Calculated properties

crystal  space group  case  method  result
Ti2Si2O7  C2/m  -  PBEsol+DMFT  maximum long-time d-shell magnetic moment in the paramagnetic phase 0.955 μB; maximum equal-time d-shell moment 1.308 μB
ZrTiNi₂Si₂  P4̄m2  on the lattice of ZrTiPt2Si2  HSE  average distance from each atom to its closest neighbor 2.570 Å; mean bond length between the Ni site and its 8 nearest neighbours 2.585 Å